- InGa3Se4 in P2/m, No. 10, 2D sheet, 1-layer: r²SCAN-L electron effective mass m* 0.18 m_e
- NiIn3(100) surface in P4_2/mnm, No. 136, 10.1-Å-thick slab: GAM (remark: doubtful: it includes the strain energy of another functional's geometry) surface energy 0.6 J/m2
- Co3Al in I4/mmm, No. 139: EAM (force field) Hill shear modulus 57.03 GPa, modulus of elasticity (Hill average) 154.5 GPa, Poisson's ratio (Voigt–Reuss–Hill average) 0.355, longitudinal sound speed in the polycrystalline material 6.004 km s⁻¹, aggregate shear-wave velocity VS 2.849 km s⁻¹, elastic Debye temperature θD 416.4 K
- Ti5In(010) surface in Amm2, No. 38, 4.4-Å-thick slab: r²SCAN calculated VBM–CBM gap 0.0 eV
- LaNiO3 in Imma, No. 74: HSE average DOS within approximately ±0.4 eV of the Fermi level 0.083 states/eV per atom, spin polarization near the Fermi level 100 %, highest spin magnetic moment among all atomic sites 1.210 μB
- SrRuGe3(11-20) surface in P6_3/mmc, No. 194, 9.2-Å-thick slab: r²SCAN+rVV10 E_vac − EF 4.1 eV
- LiCNS in Pnma, No. 62, neutral C-on-S antisite defect, 32-atom supercell, referenced to the pure elements: PBEsol+D3(BJ) (remark: doubtful: it includes the strain energy of another functional's geometry) formation energy 5.1 eV
- Ca3Ni2Sn4 in C2/m, No. 12: GGA-PBEsol ΔEf -0.6 eV/atom
- MgCdSSe in Pm, No. 6: SevenNet-l3i5 (machine-learned potential) Hill shear modulus 16.14 GPa, modulus of elasticity (Hill average) 43.49 GPa, Poisson's ratio (Voigt–Reuss–Hill average) 0.347, longitudinal sound speed in the polycrystalline material 4.212 km s⁻¹, aggregate shear-wave velocity VS 2.038 km s⁻¹, elastic Debye temperature θD 228.8 K
- Pb2SeTe in Pmmn, No. 59, neutral Pb self-interstitial, 32-atom supercell, referenced to the pure elements: r²SCAN formation energy 2.2 eV
- SrYPb6 in Fm-3m, No. 225, Sn-for-Pb substitution, 1/24 substitution: optB88-vdW (remark: doubtful: it includes the strain energy of another functional's geometry) ΔE_sub 0.0 eV
- Ba2Cu2S3O in Fmmm, No. 69: SevenNet-0 (machine-learned potential) elastic Debye temperature θD 259.2 K
- Y8TeSeS6 in Immm, No. 71: GGA-PBEsol mean atomic volume 22 Å³/atom
- ScAuZnIn in F-43m, No. 216: HSE (remark: doubtful) average DOS within approximately ±0.2 eV of the Fermi level 0.273 states/eV per atom, avg. Fermi velocity vF 9.250 10⁵ m/s
- Zr2O in P-31m, No. 162, neutral O-site vacancy (site 1 of 2), 27-atom simulation cell, Zr-rich chemical potentials: PET-OMAD-S (machine-learned potential) formation energy 0.2 eV
- Y2Ni2Te in P-6m2, No. 187: HSE (remark: doubtful: it includes the strain energy of another functional's geometry) ΔEf -0.8 eV/atom
- FeCoPd2Ni5 in Cm, No. 8: EAM (force field) aggregate shear-wave velocity VS 2.412 km s⁻¹, elastic Debye temperature θD 352.0 K
- Mn3Ga4(10-11) surface in R-3m, No. 166, 7.1-Å-thick slab: GGA-PBEsol E_vac − EF 4.2 eV
- Ba3Pd7In2 in C2/m, No. 12, Zn-for-In substitution, 1/6 substitution: HSE average DOS within approximately ±0.4 eV of the Fermi level 0.338 states/eV per atom
- Ta2AlC MAX phase in P63/mmc, Ag substituting for Ta, 1 in 16: HSE ΔE_sub 3.6 eV
- Sc6RuTe2 in P31m, No. 157, Hf-for-Sc substitution (11-fold site), 1/18 substitution: PET-OMAD-S (machine-learned potential) ΔE_sub 0.7 eV
- AuCrTe2 in R-3m, (11-20) surface, 7.9 Å film: HSE IP 5.4 eV
- YPdGa(001) surface in Pnma, No. 62, 3.8-Å-thick slab: GGA-PBEsol surface energy 1.4 J/m2
- Rh2Ga2Ge in P-3m1, No. 164, Al-for-Ga substitution, 1/12 substitution: HSE average DOS within approximately ±0.4 eV of the Fermi level 0.366 states/eV per atom
- Hf4Zr2CN5(010) surface in C2/m, No. 12, 14.5-Å-thick slab: SOGGA (remark: doubtful: it includes the strain energy of another functional's geometry) surface energy 3.2 J/m2
- CaWF6(001) surface in Fm-3m, No. 225, 12.6-Å-thick slab: TM average DOS within approximately ±0.2 eV of the Fermi level 1.767 states/eV per atom
- Ag2HgGeS2Te2 in Fmm2, (110) surface, 12.0 Å film: HSE IP 5.9 eV
- Cr4Ni in Fmmm, No. 69: optB86b-vdW average DOS within approximately ±0.2 eV of the Fermi level 0.913 states/eV per atom
- BaMnPF in P4/nmm, No. 129: GGA-PBEsol average DOS within approximately ±0.4 eV of the Fermi level 0.590 states/eV per atom, highest spin magnetic moment among all atomic sites 1.248 μB
- ZnPSeS2 in C2/m, No. 12: mTASK hole eff. mass (directional harmonic avg.) 0.705 m_e
- Pt3Ni4(11-20) surface in R3m, No. 160, 4.0-Å-thick slab: GGA-PBEsol average DOS within approximately ±0.2 eV of the Fermi level 1.746 states/eV per atom, spin polarization near the Fermi level -68.81 %, highest spin magnetic moment among all atomic sites 0.970 μB
- Mg2CuAl in P4mm, No. 99: HSE average DOS within approximately ±0.4 eV of the Fermi level 0.268 states/eV per atom